First-principles data

| Compound | Space group | Functional | 5s orbital population per Sn atom (occupied states) | Occupied Sn 5s band center relative to the Fermi level [eV] | 5p orbital population per Sn atom (occupied states) | Occupied Sn 5p band center relative to the Fermi level [eV] |
|---|---|---|---|---|---|---|
| intermetallic ZnInSn | P-1 | r2SCAN | 1.7 | -6.73 | 2.6 | -3.16 |